Computed values

ZrHgS2 in R-3m, (11-20) facet, 5.4 Å film
functional: BLYP
remark: doubtful: it includes the strain energy of another functional's geometry
surface energy: 0.59 J/m²

Mg2RuIn in P6_3/mmc, (0001) facet, 12.5 Å film
functional: DFT (r2SCAN)
work function: 3.30 eV

BaAl2Sn2 in P4/nmm
functional: PET-OMAD-S (machine-learned potential)
formation energy: -0.34 eV per atom

niobium oxydibromide, substitutional indium impurity at the niobium site (InNb) in a sheet, 1 in 8
functional: HISS+SOC
ionization potential: 6.58 eV

BeCd4S2Te3 in Cm
functional: hybrid DFT (HSE06)
computed band gap: 0.98 eV

Rh2B, (001) film, about 8 Å thick, with Pd for the outermost Rh
functional: DFT (r2SCAN)
work function: 4.79 eV

MgScGa, (110) film, about 9 Å thick
functional: DFT-PBEsol
lattice constant a: 4.532 Å
lattice constant b: 6.409 Å
mean distance to the nearest neighbour: 2.733 Å
height between the outermost atoms: 6.865 Å

LaPtGa2, (001) film, about 9 Å thick (on the ordered crystal's own axes), with In for the outermost Ga
functional: HISS
computed band gap: 0.00 eV

YMnCo4 in F-43m, substitutional iron impurity at the manganese site (FeMn), 1 in 4
functional: DFT (r2SCAN)
substitution energy: 0.70 eV

CsPSSe2 in Immm, (110) facet, 11.4 Å film
functional: hybrid DFT (HSE06)
computed smallest direct gap: 2.588 eV

Mo2Ir3Rh3 in P-6m2, neutral molybdenum vacancy (VMo) (site 2 of 2), 24-atom cell
functional: r2SCAN+rVV10+SOC
density of states within about 0.4 eV of the Fermi level: 0.679 states/eV per atom

Ga6P2AsSb3 in P3m1, neutral antimony-on-phosphorus antisite defect (SbP) (site 1 of 2), 36-atom cell, from the pure elements
functional: DFT-PBEsol
formation energy: 0.34 eV

IrNiSi in F-43m
functional: PET-OMat-S (machine-learned potential)
shear modulus (Hill average): 75.12 GPa
Young's modulus (Hill average): 201.5 GPa
elastic constant C11: 351.4 GPa
elastic constant C12: 141.6 GPa
elastic constant C44: 59.91 GPa
Poisson's ratio (Hill average): 0.341

YCo2P2 in P4/nmm
functional: SevenNet-0 (machine-learned potential)
remark: without LO-TO splitting
highest zone-center phonon frequency: 382 cm⁻¹

B8 aluminium phosphide, substitutional selenium impurity at the phosphorus site (SeP), 1 in 18
functional: r2SCAN+D3(BJ)
remark: doubtful: it includes the strain energy of another functional's geometry
substitution energy: -0.81 eV

beta-tellurium(I) iodide in C2/m, substitutional selenium impurity at the tellurium site (SeTe) (5-fold site), 1 in 12
functional: r2SCAN+D3(BJ)
substitution energy: 0.18 eV